DFT results

crystal & symmetry & functional & shear modulus [GPa] & Young's modulus [GPa] \\
\hline
SrCoSi & P4/nmm & r²SCAN & 30 & 74 \\
BeAl2VO6 & P212121 & r2SCAN+U & 143 & 357 \\